| formula | space group | theory | highest long-lived on-site d-electron moment in the paramagnetic (PM) phase [μ_B] | maximum instantaneous local moment of a d shell [μ_B] | quasiparticle mass enhancement |
|---|---|---|---|---|---|
| FeCo4Al5 | P4/mmm | PBEsol+DMFT | 0.452 | 1.668 | 1.480 |